formula, space group, case, functional, result
BiSbTe3, #160, -, r2SCAN+rVV10, ΔH_f -0.19 eV/atom
Ba4Sn3O10, #64, antimony replacing tin (Sb_Sn), the study of a defect in HSE06 (with r2SCAN's lattice and size correction), "HSE06 donor ionization energy 1.09 eV; acceptor transition level of the defect above the valence band maximum (HSE06) 3.64 eV; HSE06 trap depth of the deepest defect level, relative to the nearest band edge 1.09 eV"
BaZn(BO3)F, #174, -, r2SCAN, shear modulus G 32 GPa; E-modulus 86 GPa
Cu2MnTe3, #11, -, r2SCAN, ΔH_f -0.24 eV/atom